Simulation summary

DFT-r2SCAN run on TiC (Fm-3m), H interstitial (H(i)), H at its preferred site, with 1 C in its coordination shell (remark: rough, from a coarse k-mesh) finished: relaxation volume = 2.3 Å3
transition-state theory on HSE06-D3(BJ)//r²SCAN+rVV10 with a ωB97M-V cluster correction run on α-cristobalite SiO2(101) surface with a coverage of 4.9 F/nm², etch step (*O)SiF3 + HCl(g) → *OH + SiClF3(g) (HCl breaking the last Si-O back bond; once the site has reacted with 2 HF), 1.63 nm² supercell (remark: r2SCAN+rVV10 missed its lab check on barriers) finished: log10 of the reaction rate per free site in s⁻¹ from the gas phase at 1 Torr and 25 °C = -17.8, log10 of the reaction rate per free site in s⁻¹ from the gas phase at 1 Torr and 250 °C = -9.4, log10 of the reaction rate per free site in s⁻¹ from the gas phase at 1 Torr and 600 °C = -4.9, log10 of the forward rate constant (s⁻¹) at 25 °C, starting from the adsorbed reactant = -11.9, log10 of the forward rate constant (s⁻¹) at 250 °C, starting from the adsorbed reactant = -2.1
DFT-r2SCAN run on β-Ga2O3, substitutional P impurity at the Ga site (P(Ga)), +2 charge state, 4-fold coordinated Ga site, Cs symmetry finished: average P–O bond length over 4 bonds to the defect P = 1.557 Å, total spin moment m_spin = 0 μ_B
rev-vdW-DF2 run on reaction Ir(MeCp)(cod)(g) + 75/2 N2O(g) → Ir(s) + 14 CO2(g) + 75/2 N2(g) + 19/2 H2O(g), cod: 1,5-cyclooctadiene (remark: this method missed its lab check, putting depositions too far uphill) finished: reaction energy from total electronic energies = -88.35 eV, Δ_rG at 200 °C, p_i = 1 bar for every gas = -106.43 eV, Δ_rG at 300 °C, p_i = 1 bar for every gas = -109.85 eV, Δ_rG at 400 °C, p_i = 1 bar for every gas = -113.33 eV